First-principles data

When ordered W0.5Mo0.5Te2 (P-3m1, No. 164) (biaxially strained by +1.5% in the (0001) plane) is calculated with rev-vdW-DF2, the hole mass (harmonic mean over directions) is 1.376 m_e, the energy relative to the unstrained cell is 5.121 meV/atom and the mean in-plane stress, positive in tension is 2.172 GPa. When an atomically thin sheet of Ga2In4Se5S is calculated with DFT-PBEsol (remark: doubtful), the hole mass (harmonic mean over directions) is 2.670 m_e. We ran optB88-vdW on h-BN (P6_3/mmc, No. 194) (strained +1.5% in shear between [11-20] and [1-100]) (remark: doubtful) and found that its hole mass (harmonic mean over directions) is 0.987 m_e. When Ti2N2O (Cmc2_1, No. 36) (constrained to the Ge2N2O lattice) is calculated with DFT-PBEsol, the hole mass (harmonic mean over directions) is 2.568 m_e. In the lab, unstrained Se (trigonal, P3121) shows a hole mass of 1.4 m_e (density-of-states). We ran PBE+D3(BJ) on Se (P3_121, No. 152) (biaxially strained by +3% in the (0001) plane) and found that its hole mass (harmonic mean over directions) is 0.289 m_e, its energy relative to the unstrained cell is 3.655 meV/atom and its mean in-plane stress, positive in tension is 0.740 GPa. When ordered Ba0.5Ca0.5TiO3 (Fm-3m, No. 225) (biaxially strained by -1.5% in the (111) plane) is calculated with vdW-DF-cx (remark: doubtful: the result may have an error that comes from the set-up or the analysis), the hole mass (harmonic mean over directions) is 1.159 m_e. When ordered WS1.75Se0.25 (Pm, No. 6) (uniaxially strained by -1% along [010]) is calculated with GFN1-xTB (tight binding), the hole mass (harmonic mean over directions) is 0.695 m_e, the energy relative to the unstrained cell is 1.073 meV/atom and the uniaxial stress, positive in tension is -2.023 GPa. We ran DFT (r2SCAN) on Ge4SSe3 (Pm) and found that its hole mass (harmonic mean over directions) is 0.653 m_e. We ran DFT-PBE on pyrargyrite (Ag3SbS3) (under 1 GPa) and found that its hole mass (harmonic mean over directions) is 0.500 m_e. We ran DFT-PBEsol on V2LaLiO7 (I-4m2, No. 119) (remark: doubtful: the gap is so narrow that the bands may be inverted) and found that its hole mass (harmonic mean over directions) is 1.312 m_e. We ran PBEsol+D3(BJ) on AlBiO3 (R3m, No. 160) and found that its hole mass (harmonic mean over directions) is 1.380 m_e. We ran GFN1-xTB (tight binding) on ordered Ge0.125Si0.875 (Pmm2, No. 25) (strained +4.5% in shear between [100] and [010]) (remark: doubtful: the gap is so narrow that the bands may be inverted) and found that its hole mass (harmonic mean over directions) is 0.274 m_e.